## trigonal SnTiS<sub>3</sub>Te [P3m1]
PBE+D3(BJ) results
lattice parameter a: 3.604 angstrom
c-axis lattice parameter: 11.93 angstrom

## rhombohedral Al<sub>2</sub>Hf<sub>5</sub>C<sub>3</sub> [R-3m]
GGA-PBE results
lattice parameter a: 3.284 angstrom
c-axis lattice parameter: 51.10 angstrom